Computed values

VZr2 [P-6m2] by SevenNet-0 (machine-learned potential) -> bulk modulus 99 GPa
GaAgCs2F6 [Fm-3m] by PBE -> bulk modulus 46 GPa
AlGaAu [F-43m] by PBEsol -> bulk modulus 105 GPa
Zr2SnBaO6 [Pmm2] by SevenNet-0 (machine-learned potential) -> bulk modulus 113 GPa
orthorhombic calcium dichloride [Pnnm] by PET-OMAD-S (machine-learned potential) -> bulk modulus 35 GPa
CdHg2SeTe2 [I-4m2] by SevenNet-l3i5 (machine-learned potential) -> bulk modulus 37 GPa
AlGaLu2O6 [C2/m] by MACE-MPA-0 (machine-learned potential) -> bulk modulus 177 GPa
wurtzite aluminum monophosphide [P6_3mc] by PBE -> bulk modulus 83 GPa; vs measured: AlP (F-43m): bulk modulus = 95 GPa
CoPtFe6 [P4/mmm] by PET-OMat-S (machine-learned potential) -> bulk modulus 165 GPa
Co7Ta3W3 [R3m] by EAM (force field) -> bulk modulus 199 GPa
MnCdSe2 [R-3m] by MACE-MPA-0 (machine-learned potential) -> bulk modulus 64 GPa
Al5CoTaTi [P4/mmm] by PBE -> bulk modulus 129 GPa
AlSc3N4 [P4/mmm] by PBE -> bulk modulus 202 GPa
PdK2C2 [P-3m1] by PBEsol -> bulk modulus 38 GPa
Hg2SSe [P3m1] by SevenNet-l3i5 (machine-learned potential) -> bulk modulus 45 GPa
Ga4ZnCdO8 [F-43m] by PBEsol -> bulk modulus 178 GPa